{"compound": "m-zirconium(IV) oxide", "system": "substitutional C impurity at the O site adjacent to a substitutional Ti impurity at the Zr site, charge -1, spin 1/2, on the O site with 4 Zr at a mean 2.21 Å, about C1 symmetry, nucleus: Zr with 6 O at 2.04 to 2.30 Å and 1 C at 2.35 Å, 2.35 Å from the atom with the most spin", "method": "DFT-HSE06", "remark": "this charge is never the stable one", "net spin on the atom (in its Voronoi cell) [electrons]": 0.084, "net s spin on the atom (in its PAW sphere) [electrons]": 0.014, "net p spin on the atom (in its PAW sphere) [electrons]": 0.008, "net d spin on the atom (in its PAW sphere) [electrons]": 0.048, "net f spin on the atom (in its PAW sphere) [electrons]": 0.002}
{"compound": "unpassivated Rh(111) surface", "system": "reaction CCTBA → CO* + C11H10Co2O5* (dissociative adsorption), 0.99 nm² cell", "method": "r2SCAN+rVV10", "remark": "r2SCAN+rVV10's magnetism here may be an artefact", "Co-C distance at the transition state (a bond that the reaction breaks) [Å]": 2.24, "lower bound on the transition state's imaginary frequency [cm-1]": 134}
{"compound": "(Zn, Ta) co-doped rutile TiO2 with 2 Zn and 4 Ta on Ti sites in 12 formula units", "system": "lowest arrangement found, stress-free, space group Cmmm, the ideal rutile cell's axes a ≤ b", "method": "DFT-PBEsol", "remark": "the same calculation in r2SCAN+rVV10 missed its lab check; undoped rutile TiO2 comes out much too soft", "soft-mode frequency along a [cm-1]": 55, "soft-mode frequency along b [cm-1]": 55, "soft-mode frequency along c [cm-1]": 105, "soft-mode share of the ionic permittivity along a": 0.35, "soft-mode share of the ionic permittivity along b": 0.35, "soft-mode share of the ionic permittivity along c": 0.52}
{"compound": "La2O3(0001) (hexagonal, hydroxylated, 10.0 OH/nm²)", "system": "surface O atom (bonded to 3 La, and to Hf of the adsorbate; 1.0 Å below the adsorbate-free surface's top heavy atom) beside the adsorbed product of the step O-Hf(C5H5)(NMe2)2* + H2O → O-Hf(C5H5)(NMe2)(OH)* + HNMe2 (earlier: HfCp(NMe2)3 binds at O-H and loses NMe2 as HNMe2), coverage 0.83 per nm²", "method": "r2SCAN on r2SCAN+rVV10 geometries", "remark": "one of several forms of this termination; the surface is metastable, as it has a lower form; the product may have lower forms", "Bader charge of O (ground state) [e]": -1.31}
{"compound": "amorphous SiO2 on amorphous InGaZnO4", "system": "O atom (bonded to 2 Zn at 1.94 to 2.06 Å, 1 Ga at 1.97 Å and 1 In at 2.14 Å; 2.8 Å from the defect's centre; 3.4 Å into the amorphous InGaZnO4 from the interface) at an O vacancy with added N (charge -1; 0.9 Å into the amorphous InGaZnO4 from the interface) in a stack", "method": "PBEsol ΔSCF on HSE06 geometries", "remark": "atoms' shifts narrowly missed their lab check; one small model of the interface", "core-level O 1s binding-energy shift (relative to the mean line inside the amorphous InGaZnO4 without the defect) [eV]": -0.47, "initial-state part of the O 1s shift (relative to the mean line inside the amorphous InGaZnO4 without the defect) [eV]": -0.47, "final-state (screening) part of the O 1s shift (relative to the mean line inside the amorphous InGaZnO4 without the defect) [eV]": 0.00}
{"compound": "hydroxylated m-HfO2(-111) with 2.3 terminal and 2.3 bridging OH groups per nm²", "system": "band of the bend of OH bonded to two Hf (the 3rd highest in wavenumber of 4 such; one mode per cell) at the reacting site after the step O-H* + Si(nPr)Cl3 → O-Si(nPr)Cl2* + HCl, 1.3 nm² cell", "method": "rev-vdW-DF2", "remark": "such values missed their lab check in r2SCAN+rVV10; the product may have lower forms", "harmonic wavenumber [cm-1]": 829}
{"compound": "Co on the Cu site at the CSL interface between Al-terminated θ-CuAl2(001) and O-terminated α-quartz SiO2(0001)", "system": "substituting for Cu 2.2 Å from the interface plane, one solute atom per 1.08 nm², matched at 3:5 surface cells, rotated by 15°, SiO2 strained by 3.5% and -0.4%", "method": "DFT-r2SCAN", "remark": "not checked against measurements; an idealized interface, with no sites tried inside the SiO2; the partner has distorted", "segregation energy from a substitutional site in bulk CuAl2 (negative if bound) [eV]": -0.44}
{"compound": "amorphous In-Ga oxide (In:Ga = 1:5)", "system": "In atom (neighbours O at 2.16, 2.17, 2.22 and 2.23 Å; nearest metal Ga at 3.14 Å; 4.79 Å from the defect) with the most spin in its sphere at an O vacancy holding one H (charge 0; as H on metal; the missing O was bonded to 1 In and 2 Ga; nearest metals Ga at 1.9 Å, In at 2.2 Å, Ga at 2.3 Å, Ga at 3.1 Å and Ga at 3.5 Å)", "method": "DFT-r2SCAN", "remark": "a learned potential made the glass; this form is never the stable one in HSE06", "net s spin on the atom (in its PAW sphere) [electrons]": 0.121, "net p spin on the atom (in its PAW sphere) [electrons]": 0.073, "net d spin on the atom (in its PAW sphere) [electrons]": 0.007}
{"compound": "initially bare cubic TaN(100), then modified (added Cl: 10.4 per nm²)", "system": "recoil ejection of Cl from the surface, kick along the outward normal to the Cl atom, which has 1 Cl-Ta bond to the surface and is outermost, 0.77 nm² cell at 0 K, one trajectory after a recoil of 5.141 eV", "method": "r2SCAN molecular dynamics", "rise of the Cl (at 9.92 fs) [Å]": 0.52, "rise of the Cl (at 21.26 fs) [Å]": 1.05, "rise of the Cl (at 34.33 fs) [Å]": 1.57, "rise of the Cl (at 49.64 fs) [Å]": 2.06, "rise of the Cl (at 66.46 fs) [Å]": 2.52, "rise of the Cl (at 88.92 fs) [Å]": 3.02}
{"compound": "oxidation of the Si–H bond in the silicon cluster model Si(SiH3)2(OH)–H by ClO⁻ in aqueous solution", "system": "3 further explicit waters, etchant at 1 mol/L, multistep oxidation", "method": "ωB97M-V/SMD//B3LYP-D4", "remark": "this method missed its lab check; only the oxidant's O transfer was searched, and its Cl transfer may be much faster", "gas-phase electronic part of the Gibbs energy barrier at 25 °C [kJ/mol]": -60.7, "continuum solvation part of the Gibbs energy barrier at 25 °C [kJ/mol]": 64.7, "zero-point part of the Gibbs energy barrier at 25 °C [kJ/mol]": 7.9, "thermal enthalpy part of the Gibbs energy barrier at 25 °C [kJ/mol]": -2.9, "entropic (-TΔS) part of the Gibbs energy barrier at 25 °C [kJ/mol]": 61.9}
{"compound": "clean Ge(100)-p(2×2) surface with asymmetric dimers", "system": "O atom (bonded to C and Si, and to Ge of the surface) of intact adsorbed Si(OEt)4, coverage 0.78 per nm²", "method": "HSE06 ΔSCF on r2SCAN+rVV10 geometries", "remark": "its lab check passed, but had no case like this", "core-level O 1s binding energy (from the vacuum level of the adsorbate-free surface, calibrated to one measured line) [eV]": 537.90}
{"compound": "bare ZrN(100)", "system": "ordered monolayer of the amine C6H7N (R-NH2 → RNH2*, R = phenyl), 3.18 molecules per nm², 1 per cell", "method": "rev-vdW-DF2", "remark": "this kind of calculation missed its lab check", "monolayer thickness (from the uncoated surface's top atom to the molecules', not counting H) [Å]": 5.0}
{"compound": "polar Pca2₁ phase of HfO2 with 6.25 cat.% Ba and 6.25 cat.% W", "system": "stress-free, one quasi-random Hf28Ba2W2O64 cell, uniform polarization reversal with oxygen crossing the cation planes, through Pbcm", "method": "DFT (LDA)", "remark": "not checked against measurements", "switching barrier [meV per formula unit]": 127.6, "energy of the reversed state relative to the start, with the dopants left in place [meV per formula unit]": 1.6, "spontaneous polarization (half the charge switched along c) [μC/cm²]": 70.2}
{"compound": "the reaction AlH3(N(CH3)3)* → AlH2(N(CH3)3)* + H* on Ru(0001) precovered with 11.8 F per nm²", "system": "1.02 nm² cell", "method": "rev-vdW-DF2", "remark": "the saddle has no imaginary mode on a rigid slab; the saddle is mainly another motion than the bond's breaking", "Al-H distance in the transition state (breaking bond) [Å]": 1.81, "net Bader charge on the adsorbate in the transition state [e]": 1.18, "zero-point correction to the forward barrier [eV]": 0.00}
{"compound": "zinc monoxide (ZnO)", "system": "substitutional Ag impurity at the Zn site adjacent to the O vacancy, in its lowest form at each charge", "method": "DFT-r2SCAN", "remark": "not checked against measurements", "transition level above valence band (+1/-1) [eV]": 0.60, "pressure coefficient of the transition level's height above the valence band (+1/-1) [meV/GPa]": -42, "pressure coefficient of the transition level's depth below the conduction band (+1/-1) [meV/GPa]": 52}
{"compound": "aluminium (Al)", "space_group": "No. 225", "system": "Ti-F complex (substitutional Ti and off-center substitutional F on two Al sites), 108-site supercell", "method": "PBEsol on rescaled r2SCAN geometries", "remark": "not checked against measurements; may include binding to the vacancy beside F; the interaction reaches far, so further shells and periodic images may matter; may not be converged with the k-mesh; only an order of magnitude, with no vibrational entropy", "log10 of the equilibrium pairing constant (the pairs' concentration over the product of the lone atoms', all per host atom, in dilute solution at 100 °C)": 2.2, "log10 of the equilibrium pairing constant (the pairs' concentration over the product of the lone atoms', all per host atom, in dilute solution at 400 °C)": 1.7}
{"compound": "gaseous ReO2Me", "system": "name: methyldioxorhenium", "method": "binary-encounter-Bethe (BEB) theory on G0W0 levels//ωB97X-D3(BJ)", "remark": "not checked against measurements", "total electron-impact ionization cross section at 70 eV [Å²]": 11.1, "total electron-impact ionization cross section at 100 eV [Å²]": 11.1, "total electron-impact ionization cross section at 200 eV [Å²]": 9.18, "total electron-impact ionization cross section at 500 eV [Å²]": 5.59, "total electron-impact ionization cross section at 1000 eV [Å²]": 3.44}
{"compound": "chemisorbed atomic F layer on the Pd(111) surface", "system": "5.0 F atoms/nm²", "method": "rev-vdW-DF2", "remark": "this method missed its lab check on pure metals", "mean adsorption energy per F atom (F taken from gaseous HF minus ½ H2, negative if exothermic) [eV]": 0.50}
{"compound": "exchange reaction Co(CH2CHCH2)(CO)3(g) + BCl3(g) → CoCl(CO)3(g) + BCl2CH2CHCH2(g)", "method": "PBE0-D3(BJ)//ωB97X-D3(BJ)", "remark": "not checked against measurements; part of the path wasn't followed, so the barrier may be higher", "transition-state enthalpy at 298 K (relative to the separated reactants, singlet path, step 1 of 2) [kJ/mol]": 69.9}
{"compound": "amorphous Ga-Zn oxide (Ga:Zn = 5:1)", "system": "O atom (bonded to 3 Ga at 1.78 to 2.09 Å), defect-free, quenched sample 3", "method": "LAK on r2SCAN geometries", "remark": "such values missed their lab check; a learned potential made the glass", "quadrupole coupling C_Q of ¹⁷O [MHz]": 5.54}
{"compound": "NbSi2", "space_group": "P6222", "system": "Cu on Si's site, rich limits set by the pure elements or spontaneous vacancies, ignoring other compounds", "method": "optB86b-vdW on r2SCAN geometries", "remark": "not checked against measurements", "solution energy (Nb-rich, Cu from bulk Cu) [eV]": 0.31, "solution energy (Si-rich, Cu from bulk Cu) [eV]": 1.11}
{"compound": "capture of a free electron by vapor-phase Cr(CO)5(PF3) with dissociation to Cr(CO)5⁻ + PF3", "method": "ωB97M-V//ωB97X-D3(BJ)", "remark": "not checked against measurements", "thermochemical threshold energy at 0 K [eV]": -0.23}
{"compound": "rutile GeO2", "space_group": "P42/mnm", "system": "Cu on Ge's site, charge -2, spin 1/2, about C2h symmetry, nucleus: O with 2 Ge at 1.82 to 1.83 Å and 1 Cu at 1.95 Å, 1.95 Å from the atom with the most spin, mean of 2 alike", "method": "r2SCAN on HSE06 geometries", "quadrupole coupling eQVzz/h of ¹⁷O [MHz]": 7.42, "net spin on the atom (in its Voronoi cell) [electrons]": 0.076}
{"compound": "aqueous-phase acidic hydrolysis of the silicon–nitrogen bond by H3O⁺ in silicon nitride modeled as the Si(NH2)2(OH)-NH2 cluster", "system": "3 further explicit waters, etchant at 1 mol/L, associative path", "method": "LC-ωPBE-D3(BJ)/SMD//B3LYP-D4", "remark": "this method missed its lab check", "Gibbs energy of the second intermediate relative to the separated reactants (adduct, 25 °C) [kJ/mol]": -3.8, "Gibbs energy of the third intermediate relative to the separated reactants (adduct, 25 °C) [kJ/mol]": -85.7, "Gibbs energy of the fourth transition state relative to the separated reactants (Si-N breaks, 25 °C) [kJ/mol]": -47.0}
{"compound": "uncovered (0001) face of cobalt", "system": "N atom (in C2H5N; bonded to 2 C, and to 2 Co of the surface) of the adsorbed product of the step NMe2* → MeN=CH2* + H* (earlier: NMe2 is adsorbed alone), coverage 1.19 per nm²", "method": "RPBE ΔSCF on r2SCAN+rVV10 geometries", "remark": "its lab check passed, but had no case like this; the product may have lower forms", "core-level N 1s binding energy (from the Fermi level, calibrated to one measured line) [eV]": 398.39}
{"compound": "Al2O3 film on the Al0.25Ga0.75N(0001) substrate", "system": "N atom (bonded to 2 Al at 1.93 to 2.10 Å and 2 Ga at 1.93 to 1.96 Å; 3.2 Å from the defect's centre; 0.8 Å into the Al0.25Ga0.75N from the interface at the N face (000-1) of Al0.25Ga0.75N) at an N dangling bond (backed by three Al) (charge -1; 1.3 Å into the Al0.25Ga0.75N from the interface at the N face (000-1) of Al0.25Ga0.75N) in a stack", "method": "r2SCAN ΔSCF on HSE06 geometries", "remark": "atoms' shifts narrowly missed their lab check; one small model of the interface; the glass has partly ordered", "core-level N 1s binding-energy shift (relative to the same atom without the defect) [eV]": -0.32}
{"compound": "ordered Hf0.5Zr0.5O2", "space_group": "No. 7", "system": "substitutional Fe impurity at the Hf site, net spin 5 μB at charge -1 and 4 μB at charge -2", "method": "DFT-HSE06", "remark": "the host also self-traps holes; such barriers missed their lab check, and real ones can be far lower", "classical capture barrier from the configuration-coordinate curves (hole capture at charge -2) [eV]": 1.66, "Marcus capture barrier (hole capture at charge -2) [eV]": 1.45}
{"compound": "H in-diffusion at the ferromagnetic Ni(111) surface", "system": "the most weakly bound atom of an adsorbed layer of 14.7 H atoms/nm² (7 per cell), with the others left on the surface, from its most stable site on the surface to that up to 2.15 Å deep, no tunneling", "method": "BEEF-vdW + harmonic transition-state theory on rescaled rev-vdW-DF2 geometries and vibrations", "remark": "not checked against measurements; the saddle leads to a state with another adatom moved", "log10 of the rate constant in s⁻¹ (200 °C)": 5.8, "log10 of the rate constant in s⁻¹ (300 °C)": 7.1, "log10 of the rate constant in s⁻¹ (400 °C)": 8.0}
{"compound": "wurtzite AlN", "space_group": "P63mc", "system": "Be on Al's site next to Ca on Al's site, charge -1, spin 1/2, about C1 symmetry, nucleus: Al with 4 N at 1.86 to 1.90 Å, 1.9 Å from the atom with the most spin", "method": "DFT-HSE06", "remark": "the isotropic part lacks core polarization", "principal ²⁷Al hyperfine value (smallest in size) [MHz]": -26.0, "principal ²⁷Al hyperfine value (middle in size) [MHz]": -28.0, "principal ²⁷Al hyperfine value (largest in size) [MHz]": -28.5}
{"compound": "cubic strontium titanium trioxide", "space_group": "No. 221", "system": "substitutional Bi impurity at the Ti site, with the pure elements as reservoirs", "method": "rev-vdW-DF2 with HSE06 band edges", "remark": "not checked against measurements", "formation energy with Fermi level in mid gap [eV]": 8.02, "most stable charge with Fermi level in mid gap [e]": 1}
{"compound": "amorphous Ga-Zn-O with Ga:Zn = 1:1", "system": "O atom (bonded to 1 Ga and 3 Zn; 3.16 Å from the defect) at interstitial H (charge +1; as a hydroxyl; nearest metals Zn at 2.5 Å, Ga at 2.5 Å, Ga at 2.5 Å, Ga at 2.6 Å and Zn at 2.8 Å)", "method": "LAK on r2SCAN geometries", "remark": "such values missed their lab check; a learned potential made the glass; includes a lasting rearrangement of the glass; the sign means little, as η is near 1", "quadrupole coupling C_Q of ¹⁷O [MHz]": -3.20}
{"compound": "near-interface V_O for SiO2 on polar 4H-SiC faces, model 4", "system": "3.3 Å into the amorphous SiO2 from interface 1, the Si face, (0001), of 4H-SiC against SiO2, total charge 0, reaction: Si-Si + a free H atom → Si• + H-Si, or a bridge of H", "method": "DFT-r2SCAN", "remark": "one path at one site in one model; may include a change elsewhere in the stack; a doubtful saddle; no saddle lies above both ends; only H's modes are counted; not checked against measurements", "zero-point correction to the forward barrier (with hydrogen) [eV]": 0.000, "zero-point correction to the forward barrier (with deuterium) [eV]": 0.000, "zero-point correction to the reverse barrier (with hydrogen) [eV]": -0.213, "zero-point correction to the reverse barrier (with deuterium) [eV]": -0.150, "zero-point correction to the reaction energy (with hydrogen) [eV]": 0.213, "zero-point correction to the reaction energy (with deuterium) [eV]": 0.150}